We ran r2SCAN on Ge(100) with an YIn overlayer and found that its interface energy is -0.45 J/m².
When Na on Ge(110) is calculated with r2SCAN, the interface energy is 0.05 J/m².
We ran r2SCAN on ZnTe(001) with a Mg3La overlayer and found that its interface energy is -1.07 J/m².
We ran r2SCAN on InGaP2(110) with a Bi overlayer and found that its interface energy is 0.56 J/m².